| Crystal | System | Method | Remark | Mean length of the stretching bonds [Å] |
|---|---|---|---|---|
| otherwise H-covered Si(110) | band of the Si-H stretch of SiH bonded to Ge and two Si (one mode per cell) at the reacting site before the step Cl* + H* → HCl(g) (at two bonded surface atoms (Si-Cl and Ge-H)), 1.3 nm² cell | rev-vdW-DF2 | - | 1.506 |
| α-cristobalite SiO2(101) with 4.9 single silanols per nm² | band of the Mo-O stretch of O bonded to Mo and Si (mixed with the Si-O stretch of O bonded to Mo and Si; one mode per cell) at the reacting site after the step O-MoCl4* + H2O + H2O → O-MoCl3(OH)* + HCl + H2O (earlier: MoCl5 binds at O-H and loses Cl as HCl), 1.6 nm² cell | rev-vdW-DF2 | the product may have lower forms | 1.811 |